Simulation summary

At the HSE12s level, the NiTi(001) surface in P21/m (9.3 Å film) shows a calculated Eg of 0.0 eV. Experiment gives bulk NiTi (martensite, P21/m) a band gap of 0 eV (metallic, no gap).
According to HSE, the CaCl2I2Rb2(100) surface in I4/mmm (13.3 Å film) has a calculated Eg of 4.6 eV.
At the HSE06+D3(BJ) level, a two-dimensional (2D) nanosheet of S3TaTeW in Cm (1 layer) shows a calculated Eg of 0.0 eV.
According to HISS, a film, in (11-20) orientation, of HgI2Mg (about 8 Å thick (on the ordered crystal's own axes), with Cl for the outermost I) has a calculated Eg of 2.6 eV.
According to GGA-PBEsol, WInO4 in C2/m has a calculated Eg of 0.7 eV.
According to HSE12s, the MnRu4V5(101) surface in P4/mmm (11.5 Å film) has a calculated Eg of 0.0 eV.
At the GW (G0W0 from PBEsol) level, the I3In2Na(001) surface in Immm (14.3 Å film) shows a calculated Eg of 3.2 eV.
At the N12-SX level, the At4Ba4Pb(001) surface in C2/m (10.6 Å film) shows a calculated Eg of 0.9 eV.